Calculated properties

Task: estimate the HSE06 on r2SCAN geometries result for an O atom (of a hydroxyl; neighbours Ga at 1.91 Å (which has 5 O), Zn at 2.15 Å (4 O); H at 0.977 Å; 0.98 Å from the defect) at interstitial H (charge -1; as a hydroxyl; nearest metals Ga at 2.4 Å, In at 2.5 Å, Ga at 2.7 Å, Zn at 2.7 Å and In at 2.7 Å) in amorphous phase of In-Ga-Zn-O with 2:1:1 cation stoichiometry (remark: such values missed their lab check; a learned potential made the glass; metals trap two of the electrons, and in HSE06 such forms are almost never as stable as charge +1; includes a lasting rearrangement of the glass).
Answer: quadrupole coupling C_Q of ¹⁷O -5.40 MHz and field-gradient asymmetry η 0.71

Q: What does r2SCAN+rVV10 give for a gain peak (mostly the bend of CH bonded to two C and Ru) in the infrared difference spectrum (after less before, reacting groups only, field normal to the surface, 20 cm-1 line width) of the step O-H* + RuCpEt(CO)2 → O-Ru(C5H5)(CO)2* + C2H6 on hydroxylated (101) face of α-cristobalite SiO2 with 4.9 OH nm⁻² present as single silanols (1.6 nm² supercell) (remark: such values missed their lab check in r2SCAN+rVV10; the product may have lower forms)?
A: The harmonic wavenumber is 1450 cm-1.

Task: estimate the r2SCAN on r2SCAN+rVV10 geometries result for a surface O atom (bonded to Zr, and to Zr of the adsorbate; accepting an H bond from O; 0.5 Å above the adsorbate-free surface's top heavy atom) beside the adsorbed product of the step O-H* + O-Zr(C5H5)(NMe2)2* → (O)2Zr(C5H5)(NMe2)* + HNMe2 (earlier: ZrCp(NMe2)3 binds at O-H and loses NMe2 as HNMe2) on ZrO2(-111) (monoclinic, hydroxylated, bridging OH at 4.5 nm⁻²) (adsorbate coverage of 0.75 per nm²) (remark: the product may have lower forms).
Answer: Bader charge of O (ground state) -1.25 e and Bader charge of O (with the core hole, counting its charge) -0.77 e

Task: estimate the DFT-r2SCAN result for an O atom (bonded to 1 In and 3 Ga; 3.89 Å from the defect) at an O vacancy (charge 0; the missing O was bonded to 1 In and 2 Ga; nearest metals In at 1.8 Å, Ga at 1.8 Å, Ga at 3.0 Å, Ga at 3.1 Å and Ga at 3.5 Å) in amorphous In-Ga mixed oxide with a molar In-to-Ga ratio of 1:5 (remark: such values missed their lab check; a learned potential made the glass).
Answer: quadrupole coupling C_Q of ¹⁷O -2.44 MHz and field-gradient asymmetry η 0.28

Q: What does DFT-r2SCAN give for decohesion at a (100) layer of indium atoms substituting for copper in Cu (space group Fm-3m) (Γ_In = 3.92 nm⁻² (1 per 4 primitive 2D cells), cell charge q = 0, cleaved between atomic planes spaced by 1.79 Å)?
A: The traction (at a rigid opening of 0.25 Å) is 15.4 GPa, the traction (at a rigid opening of 0.45 Å) is 19.6 GPa, the traction (at a rigid opening of 0.55 Å) is 20.0 GPa, the traction (at a rigid opening of 0.65 Å) is 19.6 GPa, the traction (at a rigid opening of 0.9 Å) is 17.3 GPa and the traction (at a rigid opening of 1.4 Å) is 10.5 GPa.

Task: estimate the DFT-r2SCAN result for an O atom (bonded to 4 Zn; 2.89 Å from the defect) at interstitial H (charge -1; as H on metal; nearest metals Zn at 1.6 Å, Ga at 2.6 Å, Zn at 2.7 Å, Zn at 3.0 Å and Ga at 3.0 Å) in amorphous Ga-Zn mixed oxide with a molar Ga-to-Zn ratio of 1:5 (remark: not checked against measurements; a learned potential made the glass; usually not the lowest form at this charge; includes a lasting rearrangement of the glass; without the cell's charged background, about 0.2 eV higher per unit of positive charge; with the core hole its sign may differ).
Answer: initial-state O 1s binding-energy shift (relative to its element's mean in the defect-free film) 0.23 eV and initial-state O 1s binding-energy shift (relative to the same atom without the defect) -0.13 eV

Q: What does harmonic transition-state theory on rev-vdW-DF2 give for the elementary step CH3N(CH2)CH3* → CH3N(CH)CH3* + H* on D0₂₃-type ZrAl3(110) with Al termination (remark: this method missed its lab check on barriers)?
A: The log10 of the forward rate constant in s⁻¹ (200 °C) is 0.4, the log10 of the forward rate constant in s⁻¹ (300 °C) is 2.6, the log10 of the forward rate constant in s⁻¹ (400 °C) is 4.1 and the log10 of the backward rate constant in s⁻¹ (300 °C, per site at unit coverages) is 8.3.

Q: What does PBE0-D3(BJ) on r2SCAN+rVV10 geometries give for the reaction Si-C + H2S → Si-SH + H-C of one molecule with one Si-C bond in amorphous Si40O40N18C10H14 cell representing SiOCN with 11 at.% H (attacked site SiO_2N_1C_1, representative 1.88 Å bond, leaving C bound to 4 Si at 105°, 111° and 122° to it) (remark: the same calculation in r2SCAN+rVV10 missed its lab check on reaction energies; the glass is a bond-switching model)?
A: The reaction energy (from the free gas and the empty glass, negative if favourable) is 0.56 eV.

Q: What does HSE06 ΔSCF on r2SCAN+rVV10 geometries give for a surface Zn atom (bonded to 3 O, and to O of the adsorbate; level with the adsorbate-free surface's top heavy atom) beside the adsorbed product of the step AlMe2(OiPr) → AlMe(OiPr)* + Me* on bare wurtzite ZnO(10-10) (coverage 0.75 per nm²) (remark: its lab check passed, but had no case like this; its calibration, in a metal, may not carry over; the product may have lower forms)?
A: The core-level Zn 2p3/2 binding energy (from the vacuum level of the adsorbate-free surface, calibrated to one measured line) is 1026.28 eV.

Task: estimate the DFT-HSE06 result for a Nb–Ba defect pair (Nb(Hf)–Ba(Hf)) in m-HfO2 (charge -2, spin 1/2, about C1 symmetry, nucleus: Hf with 7 O at 2.05 to 2.23 Å, 3.37 Å from the atom with the most spin).
Answer: net spin on the atom (in its Voronoi cell) 0.005 electrons and net d spin on the atom (in its PAW sphere) 0.004 electrons

Q: What does r2SCAN on r2SCAN+rVV10 geometries give for one N2 molecule in amorphous SiOₓ with x = 1.5 (modelled as Si44O66) (at one cell's lowest site, centred 3 Å from the nearest atom of the undisturbed glass, closest contact N to O 2.96 Å) (remark: not checked against measurements; the glass is a bond-switching model; a lower site may be missing)?
A: The solution energy (from the free gas, negative if bound) is -0.06 eV.

Q: What does HSE06 on r2SCAN geometries give for an O atom (bonded to 4 Zn; 3.21 Å from the defect) at interstitial H (charge +1; as a hydroxyl; nearest metals Zn at 2.2 Å, Zn at 2.3 Å, Zn at 2.4 Å, Zn at 2.5 Å and Zn at 2.6 Å) in amorphous In-Zn mixed oxide with a molar In-to-Zn ratio of 1:5 (remark: such values missed their lab check; a learned potential made the glass)?
A: The quadrupole coupling C_Q of ¹⁷O is 4.04 MHz.

Q: What does r2SCAN on HSE06 geometries give for a vacancy–Si defect pair (V(O)–Si(La)) in hexagonal La2O3 (charge 0, spin 1/2, on the O site with 4 La at a mean 2.39 Å, about Cs symmetry, nucleus: O with 1 Si at 1.71 Å and 3 La at 2.57 to 2.68 Å, 4.36 Å from the atom with the most spin, mean of 2 alike) (remark: this charge is never the stable one)?
A: The quadrupole coupling eQVzz/h of ¹⁷O is -2.84 MHz and the net spin on the atom (in its Voronoi cell) is 0.003 electrons.

Task: estimate the PBEsol ΔSCF on r2SCAN+rVV10 geometries result for an Al atom (in C4H10Al; bonded to 2 C, and to 2 O of the surface) of reacted AlEt3 (split into C4H10Al (on Cu and O) and C2H5O (with O from the slab, with no bond to the surface)) on bare Cu2O(111) (coverage 0.81 per nm²) (remark: its lab check passed, but had no case like this; another termination may be more stable; the surface is metastable, as it has a lower form; its calibration, in a metal, may not carry over; other products may be lower).
Answer: core-level Al 2p3/2 binding energy (from the vacuum level of the adsorbate-free surface, calibrated to one measured line) 78.25 eV

Task: estimate the r2SCAN on r2SCAN+rVV10 geometries result for a surface Ga atom (bonded to 3 N, and to N of the adsorbate; level with the adsorbate-free surface's top heavy atom) beside intact adsorbed SiH3(NiPr2) on bare GaN(10-10) (coverage 1.01 per nm²) (remark: at best metastable, as a reacted form is lower).
Answer: Bader charge of Ga (ground state) 1.57 e and Bader charge of Ga (with the core hole, counting its charge) 1.84 e

Q: What does HSE06 on r2SCAN geometries give for an O atom (bonded to 3 In; 3.03 Å from the defect) at an O vacancy (charge 0; the missing O was bonded to 2 In and 1 Ga; nearest metals In at 1.9 Å, In at 2.1 Å, Ga at 2.2 Å, In at 3.6 Å and In at 3.6 Å) in amorphous In-Ga mixed oxide with a molar In-to-Ga ratio of 2:1 (remark: such values missed their lab check; a learned potential made the glass; it may ionize in a larger cell)?
A: The quadrupole coupling C_Q of ¹⁷O is 5.56 MHz.